DFT results

We ran r2SCAN+rVV10 on 2H-MoS2 (P63/mmc) with Nb on 3.12% of the Mo sites (5.8×10²⁰ cm⁻³) (bulk layered crystal, periodic array of neutral dopants, at the undoped r2SCAN+rVV10 lattice, site symmetry -6m2) (remark: not checked against measurements) and found that its mean nearest-neighbor distance of Nb is 2.444 Å, its displacement of Nb from the lattice site is 0.00 Å and its mean nearest-neighbor distance of the replaced atom in the undoped host is 2.405 Å.